Simulation summary

When V_O–2H complex near the interface of a-HfO$_{2}$ on a-SiO$_{2}$ (d$_{int}$ = 2.0 Å (in a-HfO$_{2}$, from interface #1)) is calculated with HSE (remark: one site in one model; the defect moves or rebonds away from this site; a lower structure may be missing; the passivant doesn't stay bonded at the defect; an unsure charge correction; not checked against measurements), the total binding energy with respect to 2 isolated H atoms (positive = stable), Fermi level at the a-HfO$_{2}$ valence band edge is 9.75 eV.
When V_O–2H complex near the interface of a-La$_{2}$O$_{3}$ on a-HfO$_{2}$ (d$_{int}$ = 0.5 Å (in a-HfO$_{2}$, from interface #1)) is calculated with HISS (remark: one site in one model; its depth differs with its charge; not checked against measurements), the −ΔE for the capture of 2 free H atoms, with q = +1 before and after capture is 5.07 eV.
When an N vacancy with 2 H atoms added near the interface between Si$_{3}$N$_{4}$ and the polar faces of GaN (interface 2 (Si$_{3}$N$_{4}$ on N-polar GaN(000$\bar{1}$)), 6.0 Å into the GaN) is calculated with HISS (remark: one site in one model; its depth differs with its charge; not checked against measurements), the −ΔE for the capture of 2 free H atoms, with q = +3 before and after capture is 7.16 eV, the −ΔE for the capture of 2 free H atoms, with q = +2 before and after capture is 5.10 eV, the E$_{b}$ relative to 2 isolated H atoms (E$_{b}$ > 0 if bound), E$_{F}$ at the valence band maximum of GaN is 7.16 eV and the E$_{b}$ relative to 2 isolated H atoms (E$_{b}$ > 0 if bound), E$_{F}$ at midgap of GaN is 4.54 eV.
We ran r²SCAN on an O vacancy with added 2 H near the interface of Hf0.5Zr0.5O2/SiO2 on Si(001) (0.1 Å into the amorphous SiO2 from interface 2, the first interface of SiO2 with Hf0.5Zr0.5O2) (remark: one site in one model; not checked against measurements) and found that its −ΔE for the capture of 2 free H atoms, with q = +2 before and after capture is 4.85 eV, its −ΔE for the capture of 2 free H atoms, with q = 0 before and after capture is 6.21 eV, its binding energy relative to 2 free H atoms (positive if bound), Fermi level at the VBM of Si is 4.85 eV, its binding energy w.r.t. 2 gas-phase H atoms (positive when bound), mid-gap Fermi level of Si is 5.56 eV and its dissociation energy into 2 free H atoms, Fermi level at the CBM of Si is 6.21 eV.
We ran HISS on a Ga vacancy with added 2 H near the interface of Si3N4 on the polar faces of Al0.25Ga0.75N (3.2 Å inside Al$_{0.25}$Ga$_{0.75}$N from interface 1, where its (0001) metal face meets Si$_{3}$N$_{4}$) (remark: one site in one model; a broken-symmetry spin state; not checked against measurements) and found that its −ΔE for the capture of 2 free H atoms, with q = +1 before and after capture is 8.86 eV.
When a Si vacancy with added 2 H near the interface of amorphous SiO$_{2}$ on amorphous InGaZnO$_{4}$ (d$_{int}$ = 1.8 Å (in a-SiO$_{2}$, from interface #1)) is calculated with r²SCAN (remark: one site in one model; includes a wider rearrangement of the stack; not checked against measurements), the −ΔE for the capture of 2 free H atoms, with q = +2 before and after capture is 9.35 eV, the −ΔE for the capture of 2 free H atoms, with q = +1 before and after capture is 8.87 eV, the −ΔE for the capture of 2 free H atoms, with q = 0 before and after capture is 9.03 eV, the total binding energy with respect to 2 isolated H atoms (positive = stable), Fermi level at the a-InGaZnO$_{4}$ valence band edge is 9.35 eV and the total binding energy with respect to 2 isolated H atoms (positive = stable), Fermi level at the middle of the a-InGaZnO$_{4}$ band gap is 9.03 eV.
We ran HISS on a Ga vacancy with added 2 H near the interface of amorphous Al$_{2}$O$_{3}$ on amorphous InGaZnO$_{4}$ (d$_{int}$ = 2.2 Å (in a-InGaZnO$_{4}$, from interface #1)) (remark: one site in one model; an unsure charge correction; the passivant doesn't stay bonded at the defect; includes a wider rearrangement of the stack; not checked against measurements) and found that its −ΔE for the capture of 2 free H atoms, with q = -1 before and after capture is 9.00 eV and its energy required to remove 2 H as free atoms, with E$_{F}$ at the CBM of amorphous InGaZnO$_{4}$ is 6.69 eV.
When an As vacancy carrying 2 added H near the interface of an Al$_{2}$O$_{3}$ layer on As-terminated In$_{0.5}$Ga$_{0.5}$As(001) (in the In$_{0.5}$Ga$_{0.5}$As, 1.1 Å away from interface 1 with Al$_{2}$O$_{3}$, top (001) face, arsenic termination) is calculated with HISS (remark: one site in one model; not checked against measurements), the −ΔE for the capture of 2 free H atoms, with q = +1 before and after capture is 5.15 eV, the −ΔE for the capture of 2 free H atoms, with q = 0 before and after capture is 5.17 eV, the −ΔE for the capture of 2 free H atoms, with q = -1 before and after capture is 5.60 eV, the E$_{b}$ relative to 2 isolated H atoms (E$_{b}$ > 0 if bound), E$_{F}$ at the valence band maximum of In$_{0.5}$Ga$_{0.5}$As is 4.38 eV, the E$_{b}$ relative to 2 isolated H atoms (E$_{b}$ > 0 if bound), E$_{F}$ at midgap of In$_{0.5}$Ga$_{0.5}$As is 5.15 eV and the energy released on binding 2 free H atoms, E$_{F}$ = E$_{CBM}$ of In$_{0.5}$Ga$_{0.5}$As is 5.15 eV.